Crystal & Case & Theory & Remark & Shortest bond distance from the La atom, to a neighboring O [Å] & Bader charge of the La atom [e] \\
\hline
La on Ti's site in a stack of amorphous HfO₂ between TiN(001) electrodes & interface 1, 0.7 Å from the electrode's outermost plane, site bonded to 5 N and 1 O, 8.6×10¹³ /cm² & r2SCAN meta-GGA & one site in one model & 2.240 & 1.90 \\